Formula & Symmetry & Case & Theory & Remark & Result \\
\hline
Li2TlCl3 & P-4m2 & - & r2SCAN+rVV10 & - & directionally averaged hole effective mass (harmonic mean) 1.658 m₀ \\
D03 Fe$_{3}$Al & - & Nb substitutional on Fe (next to 4 Al and 4 Fe), sublattice concentration 1/24 & MACE-MPA-0 (machine-learned potential) & - & ΔE$_{sub}$ 0.79 eV \\
orthorhombic YIr$_{2}$B$_{2}$ & Fddd, No. 70 & (010) face, film 9.2 angstroms in thickness & DFT-LDA & - & E$_{vac}$ − E$_{F}$ 4.55 eV \\
CsBH$_{4}$ & - & (001) slab, slab thickness of about 14 Å, indexed in the ordered cell, H atoms nearest the surface replaced with Br & r²SCAN & - & calculated VBM–CBM gap 0.00 eV \\
tetragonal CsO2 & I4/mmm & (001) surface, 7.1 Å film & r²SCAN & - & mean NN distance 1.853 Å; slab thickness between the outermost nuclei 4.764 Å; minimum distance between any two atoms 1.345 Å \\
Nb3AlC & Cmcm & neutral C vacancy, 30-atom cell & HISS & - & electronic DOS in a window of about ±0.4 eV centered on the Fermi energy 0.353 states/eV per atom \\
monoclinic Nb$_{2}$V$_{2}$C$_{3}$ & C2/m, No. 12 & Cr substitutional on vanadium, 16.7% Cr doping & r²SCAN & - & a-axis length 10.39 Å; b-axis length 3.069 Å; lattice constant c 5.210 Å; ⟨d⟩ from the doped site to its 4 NNs 1.985 Å; change in average atomic volume -0.580 % \\
tetragonal Y$_{2}$FeZnC & P4/mmm, No. 123 & neutral vacancy on the C sublattice, supercell of 30 atoms & DFT-LDA & doubtful & electronic DOS in a window of about ±0.4 eV centered on the Fermi energy 0.639 states/eV per atom; spin polarization near E$_{F}$ -12.51 %; total spin moment m$_{s}$ of the cell 1.295 μB; maximum site-projected spin moment 1.312 μB \\